Computed values

Calculations on Al3Ru2 [#139] (Os2Al3 prototype, fully relaxed shear in the (001)[010] slip system) with PBEsol yield a shear stress based on instantaneous area at a shear strain γ of 21% of 16.8 GPa, a shear stress based on instantaneous area at a shear strain γ of 22.8% of 16.9 GPa, a shear stress based on instantaneous area at a shear strain γ of 24.5% of 16.9 GPa, a shear stress based on instantaneous area at a shear strain γ of 26.2% of 16.4 GPa and a shear stress based on instantaneous area at a shear strain γ of 28% of 15.4 GPa.
Calculations on CoAl (cobalt aluminide) [#221] ((110)[001] shear test under a steady hydrostatic tensile preload of 2 GPa, otherwise free to deform, stress and strain zeroed after preloading) with RPBE yield a shear stress based on instantaneous area at a shear strain γ of 21% of 18.6 GPa, a shear stress based on instantaneous area at a shear strain γ of 24.5% of 19.2 GPa, a shear stress based on instantaneous area at a shear strain γ of 28% of 19.3 GPa and a shear stress based on instantaneous area at a shear strain γ of 31.5% of 18.8 GPa.
With PBEsol, we obtain for AlSb (aluminum antimonide) [#216] ((111)[11-2] shear loading, all other σ_ij = 0) a shear stress based on instantaneous area at a shear strain γ of 1.4% of 0.32 GPa, a shear stress based on instantaneous area at a shear strain γ of 3.5% of 0.79 GPa, a shear stress based on instantaneous area at a shear strain γ of 7% of 1.47 GPa, a shear stress based on instantaneous area at a shear strain γ of 10.5% of 2.04 GPa, a shear stress based on instantaneous area at a shear strain γ of 14% of 2.52 GPa and a shear stress based on instantaneous area at a shear strain γ of 17.5% of 2.89 GPa.
Calculations on a periodically ordered alloy containing 1 Be_In per 8 In lattice sites in InP (indium phosphide) [#216] (In7BeP8 (F-43m), uncharged cell, pure shear stress on (111) along [11-2], other stresses zero) with PBEsol yield a shear stress based on instantaneous area at a shear strain γ of 42% of 3.92 GPa.
With PBEsol, we obtain for BeCu [#221] ((110)[001] shear loading, all other σ_ij = 0) (remark: past the first instability in r2SCAN) a shear stress based on instantaneous area at a shear strain γ of 14% of 15.0 GPa, a shear stress based on instantaneous area at a shear strain γ of 17.5% of 17.0 GPa, a shear stress based on instantaneous area at a shear strain γ of 21% of 17.9 GPa, a shear stress based on instantaneous area at a shear strain γ of 24.5% of 18.0 GPa and a shear stress based on instantaneous area at a shear strain γ of 28% of 17.5 GPa.